Calculated properties

HSEsol gives zinc tungsten nitride (Zn3WN4) (Pmn2_1) a mean atomic volume of 12.0 Å3/atom. HSE06 gives yttrium bismuth telluride (YBiTe3) (R3m) a theoretical E_g^dir of 1.31 eV and a theoretical band gap with SOC of 0.00 eV. G₀W₀@r2SCAN gives calcium bismuth oxide (CaBiO3) (R3) a theoretical G₀W₀ quasiparticle band gap of 3.26 eV. HSE06 predicts that CaPd2AsP (I4/mmm) has a theoretical energy band gap of 0.00 eV.